First-principles data

Formula	System	Functional	Remark	²⁷Al isotropic hyperfine coupling constant [MHz]	²⁷Al anisotropic hyperfine constant b (A∥ = a + 2b) [MHz]
aluminium nitride (AlN)	Sr$_\text{Al}$, charge 0, spin 1/2, about Cs symmetry, nucleus: Al with 4 N at 1.87 to 1.90 Å, 3.2 Å from the atom with the most spin, mean of 2 alike	r2SCAN on HSE06 geometries	the isotropic part lacks core polarization	0.95	0.49